AlN(0001) with 0.75 ML NH₂ + 0.25 ML NH₃ on the surface Al atoms, ethanol adsorbed, simulation cell cross-section 1.00 nm² by r2SCAN+rVV10 (remark: the polar slab has an unscreened field) -> shortest hydrogen–nitrogen distance, from the molecule to the surface 1.91 Å, q_Bader of the adsorbed molecule -0.05 e